Computed values

* Sr2IrO5 (space group P21/c): r²SCAN incompressibility 99 GPa
* MnGa3As4 (space group I-42m): r²SCAN incompressibility 67 GPa
* In2TeSe (space group Cm): r2SCAN+rVV10 incompressibility 25 GPa
* FeCo2Al8 (space group Immm): r²SCAN incompressibility 130 GPa
* NaBa3Sc2InAs2O5 (space group I-4m2): r²SCAN incompressibility 76 GPa
* Lu2FeCoC2 (space group P-4m2): r²SCAN incompressibility 135 GPa
* LiCa2NiN2 (space group P42/mnm): GGA-PBEsol incompressibility 83 GPa
* Pd5Te (space group C2/m): r²SCAN incompressibility 146 GPa
* Fe2NiGa (space group P4/nmm): r²SCAN incompressibility 175 GPa
* Y2Mg3As2P2 (space group Pm): r2SCAN+rVV10 incompressibility 68 GPa
* Al2Se3 (space group Cc): r²SCAN incompressibility 33 GPa
* Cu3GaTe4 (space group I-42m): r2SCAN+rVV10 incompressibility 62 GPa